| Compound | Space group | System | Functional | Remark | ²⁹Si isotropic hyperfine coupling constant [MHz] | ²⁹Si anisotropic hyperfine parameter b (with A∥ = a + 2b) [MHz] |
|---|---|---|---|---|---|---|
| diamond cubic Si | Fd-3m | As on Si's site next to Se on Si's site, charge 0, spin 1/2, about C3v symmetry, nucleus: Si with 4 Si at 2.36 Å, 5.81 Å from the atom with the most spin, mean of 6 alike | DD-PBE0 on HSE06 geometries | probably depends on the cell's size; the isotropic part lacks core polarization | -19.7 | -0.46 |
| Si2N2O | Cmc21 | P on Si's site next to P on Si's site, charge -1, spin 1/2, about C1 symmetry, nucleus: Si with 1 O at 1.62 Å and 3 N at 1.71 to 1.74 Å, 2.63 Å from the atom with the most spin | r²SCAN on HSE06 geometries | this charge is never the stable one; the isotropic part lacks core polarization | -10.6 | -1.34 |
| 4H-silicon carbide | No. 186 | nearest-neighbor $\mathrm{B_{C}}$–$\mathrm{F_{i}}$ pair, 4H polytype, charge -1, spin 1/2, on the quasi-cubic site of C, about Cs symmetry, nucleus: Si with 3 C at 1.87 to 1.90 Å and 1 B at 1.91 Å, 1.91 Å from the atom with the most spin | DD-PBE0 on HSE06 geometries | this charge is never the stable one; the isotropic part lacks core polarization | -17.4 | -7.72 |
| beta-silicon nitride | - | point defect $\mathrm{Hg_{Si}}$, charge -3, spin 1/2, about Cs symmetry, nucleus: Si with 4 N at 1.65 to 1.77 Å, 2.9 Å from the atom with the most spin, mean of 2 alike | PBEsol on HSE06 geometries | this charge is never the stable one; the isotropic part lacks core polarization | 4.33 | -0.59 |
| h-boron nitride | No. 194 | nearest-neighbor $\mathrm{Si_{B}}$–$\mathrm{Si_{B}}$ pair, at the measured lattice, charge +1, spin 1/2, about C1 symmetry, nucleus: Si with 3 N at 1.69 to 1.71 Å, part of the defect and with the most spin | r²SCAN on HSE06 geometries | the isotropic part lacks core polarization | -895 | -61.2 |
| zinc-blende Si$_{0.5}$Ge$_{0.5}$ | No. 216 | point defect $\mathrm{Ag_{Si}}$, an ordered alloy, charge -1, spin 1, about C3v symmetry, nucleus: Si with 4 Ge at 2.37 to 2.41 Å, 3.9 Å from the atom with the most spin, mean of 3 alike | HSE06 | the ground state is unsure; the isotropic part lacks core polarization | -5.04 | -1.06 |
| hafnium silicate | No. 141 | point defect $\mathrm{Sc_{Hf}}$, charge 0, spin 1/2, about C1 symmetry, nucleus: Si with 4 O at 1.59 to 1.67 Å, 1.67 Å from the atom with the most spin | r²SCAN on HSE06 geometries | a lower, rearranged state exists; the isotropic part lacks core polarization | 23.3 | -0.46 |
| zircon-type ZrSiO$_4$ | - | nearest-neighbor $\mathrm{F_{O}}$–$\mathrm{V_{Si}}$ pair, charge 0, spin 1/2, about Cs symmetry, nucleus: Si with 4 O at 1.62 to 1.64 Å, 3.38 Å from the atom with the most spin | PBEsol on HSE06 geometries | the isotropic part lacks core polarization | 0.38 | -0.35 |
| hexagonal La2O3 | P-3m1 | F on O's site next to Si on La's site, charge +1, spin 1/2, on the O site with 6 La at a mean 2.73 Å, about C1 symmetry, nucleus: Si with 4 O at 1.65 to 1.68 Å, part of the defect, 3.97 Å from the atom with the most spin | HSE06 | this charge is never the stable one; the cell is far too small for this state; the isotropic part lacks core polarization | -15.4 | -0.33 |
| wurtzite aluminum nitride | - | nearest-neighbor $\mathrm{B_{Al}}$–$\mathrm{Si_{Al}}$ pair, charge 0, spin 1/2, about C1 symmetry, nucleus: Si with 4 N at 1.69 to 1.80 Å, part of the defect, 3.78 Å from the atom with the most spin | DD-PBE0 on HSE06 geometries | the isotropic part lacks core polarization | 0.20 | -0.15 |